Calculated properties

Cs2KMoBr3Cl3 (Fmm2, orthorhombic)
functional: GGA-PBEsol
largest atomic spin magnetic moment: 1.902 Bohr magnetons

Y6NiIn2 (P-62m)
functional: r²SCAN
cell length a: 8.757 Å
c-axis lattice parameter: 3.750 Å

In3Ga2Te5 (C2/m, monoclinic), Zn dopant on a Ga site, substitution level 1/6
functional: MACE-MPA-0 (machine-learned potential)
ΔE_sub: 0.09 eV

CuAsF5 (C2/c, monoclinic), two-dimensional (2D) nanosheet, 1-layer
functional: r²SCAN+D4
remark: not the ground state
enthalpy of formation: -1.97 eV per atom

Ti2Co3Sn2 (R3m, rhombohedral), Fe dopant on a Co site (site 2 of 3), substitution level 1/12
functional: r²SCAN
remark: doubtful
mean density of states in a window of roughly ±0.4 eV centred on EF: 0.407 states/eV per atom
spin polarization around the Fermi energy: 45.47 %
net spin magnetic moment per cell: 3.011 Bohr magnetons
largest atomic spin magnetic moment: 1.824 Bohr magnetons

LiLa2FeO6 (R-3, rhombohedral), Ba dopant on a La site, substitution level 1/8
functional: OFR2
remark: not the ground state
net spin magnetic moment per cell: 13 Bohr magnetons
largest atomic spin magnetic moment: 2.286 Bohr magnetons

KMnCl3 (P21/m)
functional: MACE-MPA-0 (machine-learned potential)
remark: not the ground state
enthalpy of formation: -1.58 eV per atom
measured: KMnCl3 (phase not stated): formation enthalpy -223.4 kcal/mol (298 K, solution calorimetry)

AuInSb (F-43m, cubic)
functional: GGA-PBEsol
volume: 24.7 Å^3/atom

RhNiCu4(110) slab (P4/mmm, tetragonal), 5.4-Å-thick slab
functional: DFT-LDA
remark: doubtful
surface energy per unit area: 2.62 J/m2

Sc5Si3 (P63/mcm, hexagonal)
functional: OFR2
mean density of states in a window of roughly ±0.4 eV centred on EF: 0.642 states/eV per atom

A15 Cr3Rh (Pm-3n), Ru substituting for Rh, 1 in 8
functional: MACE-MPA-0 (machine-learned potential)
ΔE_sub: 0.11 eV

SrHN(110) slab (I4mm, tetragonal), 13.2-Å-thick slab
functional: rev-vdW-DF2
remark: doubtful: it includes the strain energy of another functional's geometry
surface energy per unit area: 0.34 J/m2